Computed values

| crystal | symmetry | theory | result |
|---|---|---|---|
| Ba3Sb2Si2 | Immm | PBEsol | formation energy -0.6 eV per atom |
| Ag2Se3SnTeZn | Cm, #8 | PBEsol | density 5.886 g/cm³; mean distance to the nearest neighbour 2.537 Å; lattice constant a 8.422 Å; lattice constant b 8.237 Å; lattice constant c 7.501 Å; β of the conventional cell 124.0 ° |